DFT results

Co2Ir4GaAl [P4/mmm] by MACE-MPA-0 (machine-learned potential) → elastic constant C44 130.3 GPa, Poisson's ratio (Hill average) 0.380, longitudinal speed of sound in a polycrystal 4.782 km/s, transverse speed of sound in a polycrystal 2.104 km/s, elastic Debye temperature 297.8 K